{"formula": "In2PAs", "sg": "P3m1", "xc": "HSE06@PBE", "calculated minimum direct band gap [eV]": 0.750}
{"formula": "Al2PAs(11-20)", "sg": "P3m1", "case": "11.9 Å thick film", "xc": "HSEsol", "calculated minimum direct band gap [eV]": 2.317}
{"formula": "orthorhombic cadmium stannate(010)", "case": "5.1 Å thick film", "xc": "optB88-vdW", "calculated minimum direct band gap [eV]": 0.816}
{"formula": "In2ScAlN4(010)", "sg": "Cm", "case": "3.4 Å thick film", "xc": "HSEsol", "calculated minimum direct band gap [eV]": 2.650}